Computed values

Cu2Cd0.4Zn0.6GeTe4 [I-42m, No. 121], random solid solution; r²SCAN+rVV10; ⟨dNN(Cd–Te)⟩ 2.81 angstrom; ⟨dNN(Zn–Te)⟩ 2.66 angstrom
SnxIr1−xO2 (x = 0.5) [P42/mnm, No. 136], random solid solution; r2SCAN (remark: Its Ir was calculated without spin, though such an ion may have a moment. In our three tests the state with spin was the lower, so these values may be a wrong state's); ⟨dNN(Sn–O)⟩ 2.05 angstrom; ⟨dNN(Ir–O)⟩ 2.00 angstrom
ScxZr1−xAl3 (x = 0.5) [Pm-3m, No. 221], random solid solution; r2SCAN; ⟨dNN(Sc–Al)⟩ 2.88 angstrom; ⟨dNN(Zr–Al)⟩ 2.89 angstrom
AgxCu1−xInSe2 (x = 0.625) [I-42d, No. 122], random solid solution; r²SCAN+rVV10; ⟨dNN(Ag–Se)⟩ 2.63 angstrom; ⟨dNN(Cu–Se)⟩ 2.42 angstrom
AgIn(Te1−xSex)2 (x = 0.25) [I-42d, No. 122], random solid solution; r²SCAN+rVV10; ⟨dNN(Ag–Te)⟩ 2.77 angstrom; ⟨dNN(Ag–Se)⟩ 2.65 angstrom; ⟨dNN(In–Te)⟩ 2.80 angstrom; ⟨dNN(In–Se)⟩ 2.63 angstrom
CdS1−xTex (x = 0.375) [P63mc, No. 186], random solid solution; r²SCAN+rVV10; ⟨dNN(Cd–S)⟩ 2.56 angstrom; ⟨dNN(Cd–Te)⟩ 2.79 angstrom
(AgxCu1−x)2ZnSiS4 (x = 0.125) [Pc, No. 7], random solid solution; r2SCAN; ⟨dNN(Ag–S)⟩ 2.50 angstrom; ⟨dNN(Cu–S)⟩ 2.31 angstrom
CdGexSi1−xP2 (x = 0.25) [I-42d, No. 122], random solid solution; r2SCAN; ⟨dNN(Ge–P)⟩ 2.33 angstrom; ⟨dNN(Si–P)⟩ 2.26 angstrom
BexV1−xSe (x = 0.933) [F-43m, No. 216], random solid solution; r2SCAN; ⟨dNN(Be–Se)⟩ 2.24 angstrom; ⟨dNN(V–Se)⟩ 2.47 angstrom
Sr2V0.25Rh0.75O4 [I4/mmm, No. 139], random solid solution; r²SCAN+U; ⟨dNN(V–O)⟩ 1.89 angstrom; ⟨dNN(Rh–O)⟩ 2.00 angstrom
ZnSn0.875Si0.125As2 [I-42d], random alloy; r²SCAN+rVV10; ⟨dNN(Sn–As)⟩ 2.61 angstrom; ⟨dNN(Si–As)⟩ 2.40 angstrom
BeS1−xSex (x = 0.631) [F-43m, No. 216], random solid solution; r2SCAN; ⟨dNN(Be–S)⟩ 2.13 angstrom; ⟨dNN(Be–Se)⟩ 2.22 angstrom
Ag0.746Rh0.254 [Fm-3m], random alloy; r2SCAN; mean nearest-neighbour Ag–Ag distance 2.86 angstrom; ⟨dNN(Ag–Rh)⟩ 2.86 angstrom; mean nearest-neighbour Rh–Rh distance 2.70 angstrom
Co2Fe0.75Mn0.25Al [Fm-3m, No. 225], random solid solution; r2SCAN; ⟨dNN(Co–Fe)⟩ 2.44 angstrom; ⟨dNN(Co–Mn)⟩ 2.47 angstrom
WxMo1−xSi2 (x = 0.762) [I4/mmm, No. 139], random solid solution; r2SCAN; ⟨dNN(W–Si)⟩ 2.61 angstrom; ⟨dNN(Mo–Si)⟩ 2.61 angstrom
ZnSi(As1−xPx)2 (x = 0.75) [I-42d, No. 122], random solid solution; r2SCAN; ⟨dNN(Zn–As)⟩ 2.43 angstrom; ⟨dNN(Zn–P)⟩ 2.37 angstrom; ⟨dNN(Si–As)⟩ 2.34 angstrom; ⟨dNN(Si–P)⟩ 2.26 angstrom